TlCs₂Ge₃F₉ [P1]; DFT (r2SCAN); bulk modulus: 13 GPa
CaVO3 [Pnma]; r2SCAN+U; bulk modulus: 92 GPa
TaNbWMo [F-43m]; DFT (r2SCAN); bulk modulus: 241 GPa
LiAl5S8 [Pmma]; DFT (r2SCAN); bulk modulus: 81 GPa
NaSbTeO₆ [P312]; r2SCAN+rVV10; bulk modulus: 73 GPa
Ta₃HfSr₂O₇ [I4mm]; DFT (r2SCAN); bulk modulus: 177 GPa
tantalum arsenide [P6̄m2]; r2SCAN+rVV10; bulk modulus: 189 GPa
Ni₄GeTe₂ [R3̄m]; DFT-PBEsol; bulk modulus: 70 GPa